* NiAs-type CuSn [P63/mmc], (11-22) surface: RPBE H adsorption energy (RPBE) 0.29 eV, OH adsorption energy using the revised PBE functional of Hammer, Hansen and Nørskov 0.22 eV, RPBE-calculated ΔE<sub>ads</sub>(H) − ΔE<sub>ads</sub>(OH) 0.07 eV
* HoCu2Ge2 [I4/mmm], (103)-oriented surface: RPBE H adsorption energy (RPBE) 0.264 eV, CO adsorption energy using the revised PBE functional of Hammer, Hansen and Nørskov -0.56 eV, RPBE-calculated ΔE<sub>ads</sub>(H) − ΔE<sub>ads</sub>(CO) 0.83 eV
* AcNiIn [C2/m], (001) surface, slab: large: RPBE H adsorption energy (RPBE) -0.464 eV
* AlMn<sub>2</sub>Si(1 1 2) surface [I4/mmm]: RPBE H adsorption energy (RPBE) -0.39 eV
* AgErSb<sub>2</sub>(0 0 1) surface [P4/nmm]: RPBE H adsorption energy (RPBE) 0.11 eV
* Sn<sub>4</sub>Co<sub>3</sub>(2 0 -1) surface [C2/m]: RPBE H adsorption energy (RPBE) -0.28 eV, OH adsorption energy using the revised PBE functional of Hammer, Hansen and Nørskov -0.12 eV, RPBE-calculated ΔE<sub>ads</sub>(H) − ΔE<sub>ads</sub>(OH) -0.17 eV
* CuAuSn [I4/mmm], (001) surface: RPBE H adsorption energy (RPBE) 0.439 eV, CO adsorption energy using the revised PBE functional of Hammer, Hansen and Nørskov -0.02 eV, RPBE-calculated ΔE<sub>ads</sub>(H) − ΔE<sub>ads</sub>(CO) 0.45 eV
* Bi<sub>3</sub>Sr<sub>7</sub>O<sub>2</sub>(0 0 1) surface [I4/mmm]: RPBE H adsorption energy (RPBE) -0.96 eV
* Zn<sub>2</sub>CuPd<sub>6</sub>(3 0 1) surface [P4<sub>2</sub>/mnm]: RPBE H adsorption energy (RPBE) -0.45 eV, OOH adsorption energy using the revised PBE functional of Hammer, Hansen and Nørskov 3.903 eV, RPBE-calculated ΔE<sub>ads</sub>(H) − ΔE<sub>ads</sub>(OOH) -4.35 eV
* AlZr<sub>4</sub>Ge<sub>7</sub>(0 0 1) surface [I-4m2], slab: large: RPBE H adsorption energy (RPBE) 0.32 eV, OH adsorption energy using the revised PBE functional of Hammer, Hansen and Nørskov -0.252 eV, RPBE-calculated ΔE<sub>ads</sub>(H) − ΔE<sub>ads</sub>(OH) 0.57 eV
* Mg<sub>3</sub>Ca<sub>4</sub>(3-2-12) surface [R-3]: RPBE H adsorption energy (RPBE) -0.75 eV, S adsorption energy (RPBE) -3.03 eV, DFT-RPBE ΔΔE_ads(H − S) 2.28 eV
* Ni<sub>7</sub>Fe<sub>5</sub>(1 1 3) surface [P4/mmm]: RPBE H adsorption energy (RPBE) -0.47 eV